{"compound": "tetragonal Pb5S4Se", "space_group": "I4/mmm", "method": "r²SCAN", "E_f [eV per atom]": -0.68}
{"compound": "rhombohedral GeSb2Te4", "space_group": "R3m", "system": "+1% biaxial strain in the (0001) plane", "method": "r2SCAN+rVV10", "average volume per atom [Å^3/atom]": 31.9}